## HfO2 (Pca21), interstitial O next to interstitial O, charge 0, at a 3-fold site of O, C1 symmetry, local vibrational mode: the 2nd highest of 2, mainly a stretch of O-O
r2SCAN results
remark: its lab check passed, but had no case like this
harmonic vibrational frequency: 927 1/cm
harmonic vibrational wavenumber after ¹⁶O → ¹⁸O substitution of both defect O atoms: 906 1/cm
ω_harm (¹⁶O → ¹⁸O at an O 1.46 Å from the defect O): 899 1/cm

## SiO₂-on-silicon system with (110) substrate orientation, O atom (bonded to 2 Si at 1.61 to 1.62 Å with an angle of 165°; 2.4 Å from the defect's centre; 3.0 Å into the amorphous SiO2 from the interface) at an O vacancy (charge 0; 0.9 Å into the amorphous SiO2 from the interface) in a stack
r2SCAN ΔSCF on HSE06 geometries results
remark: atoms' shifts narrowly missed their lab check; one small model of the interface
O 1s core-level shift relative to the same atom in the defect-free structure: -0.27 eV

## amorphous In-Ga oxide (In:Ga = 1:2), Ga atom (bonded to 4 O at 1.80 to 1.89 Å), defect-free, quenched sample 5
r2SCAN with semicore states results
remark: such values missed their lab check; a learned potential made the glass
C_Q(⁷¹Ga): -19.4 MHz

## reaction Al(CH3CH(CH2)CH3)(acac)* → Al(acac)* + CH3CH(CH2)CH3* on Al-terminated NiAl(100), acac: acetylacetonate
optB88-vdW//rev-vdW-DF2 results
remark: this method puts whole depositions too far uphill
reaction energy relative to isolated adsorbed species, without coadsorbate interactions: 0.52 eV

## layered hexagonal (held flat) Al0.75Sc0.25N with Ti on 8.33% of the cation sites and C on 8.33% of the anion sites, stress-free, one quasi-random Al32Sc12Ti4C4N44 cell
r2SCAN+rVV10 results
remark: not checked against measurements
total energy relative to the wurtzite structure: 87.5 meV per formula unit

## MgO, V_Mg, net spin 4 μB at charge +2 and 3 μB at charge +1
HSE06 results
remark: the spin is unsure; such values missed their lab check
ħΩ (charge +2, +2/+1 configuration coordinate): 50 meV
Franck–Condon energy E_FC in final charge state +1, from the ground-state geometry of initial charge state +2: 0.92 eV
S_HR in charge state +1, from the geometry of charge state +2: 13
ħΩ (charge +1, +2/+1 configuration coordinate): 59 meV

## β-Ga₂O₃, Ir_Ga, in its lowest form at each charge
DD-r2SCAN results
remark: the supercell may bias an open shell's anisotropy; not checked against measurements
lowest diagonal component of the elastic dipole tensor in its principal axes, for charge state +1 and a Fermi level at the valence band edge (positive if it swells the crystal): 2.0 eV
middle principal elastic dipole moment at charge +1, Fermi level at VBM (sign convention: positive expands the crystal): 4.1 eV
maximum principal elastic dipole, charge +1, E_F − E_VBM = 0 (positive for expansion): 5.2 eV

## amorphous-phase HfF₄, ligand transfer F* + Ga(CH3)3 → CH3* + GaF(CH3)2, which hands CH3 to a top Hf atom (originally bonded to 6 F), 1.39 nm² cell
RPBE//r2SCAN+rVV10 results
remark: not checked against measurements; one site of one small amorphous model
energy of the lowest-energy bound state located relative to the separated reactants: 0.41 eV
energy of the separated products relative to the most strongly bound state found: 0.43 eV

## amorphous mixed oxide of indium, gallium and zinc in the atomic proportions 3:1:1, Ga atom (bonded to 4 O; 3.42 Å from the defect) at an O vacancy (charge +2; the missing O was bonded to 3 In; nearest metals In at 2.4 Å, In at 2.5 Å, In at 3.0 Å, Zn at 3.1 Å and In at 3.2 Å)
r2SCAN results
remark: such values missed their lab check; a learned potential made the glass
C_Q(⁷¹Ga): 19.4 MHz
electric field gradient asymmetry parameter: 0.20

## AuAl2 (Fm-3m), fluorite-type structure, in shear on (001) along [110], other stresses relaxed
r2SCAN results
remark: past the first instability in r2SCAN
separation of the neighboring aluminum atoms pulled apart most when sheared to 14% strain: 3.210 angstrom
separation of the neighboring aluminum atoms pulled apart most when sheared to 17.5% strain: 3.263 angstrom
separation of the neighboring aluminum atoms pulled apart most when sheared to 21% strain: 3.315 angstrom
separation of the neighboring aluminum atoms pulled apart most when sheared to 22.8% strain: 3.340 angstrom
separation of the neighboring aluminum atoms pulled apart most when sheared to 24.5% strain: 3.363 angstrom
separation of the neighboring aluminum atoms pulled apart most when sheared to 26.2% strain: 3.397 angstrom

## amorphous mixed oxide of indium, gallium and zinc in the atomic proportions 1:3:2, Ga atom (bonded to 5 O; to 4 O without the defect; 3.62 Å from the defect) at interstitial H (charge -1; as H on metal; nearest metals Zn at 1.8 Å, In at 2.0 Å, Zn at 2.0 Å, Ga at 3.1 Å and Zn at 3.6 Å)
HSE06 on r2SCAN geometries results
remark: such values missed their lab check; a learned potential made the glass; usually not the lowest form at this charge; includes a lasting rearrangement of the glass
C_Q(⁷¹Ga): 20.0 MHz

## Al₂MgO₄ spinel (#227), Ca_Al
DD-RSH-CAM results
remark: a lower state may be missing; this method missed its lab check on levels
emission FWHM at 300 K for electron capture in charge state 0: 0.84 eV